DFT results

1. LaV2Cu2 [P-3m1, trigonal]: r2SCAN meta-GGA formation energy per atom -0.10 eV atom⁻¹
2. Cd3CoFeCr7S16 [P6_3mc, hexagonal]: r2SCAN meta-GGA formation energy per atom -0.92 eV atom⁻¹
3. Nb2CoPd9 [I4/mmm]: r2SCAN meta-GGA formation energy per atom -0.30 eV atom⁻¹
4. Sr2ON2 [I4_1/amd, tetragonal]: HSE06 hybrid DFT formation energy per atom -1.33 eV atom⁻¹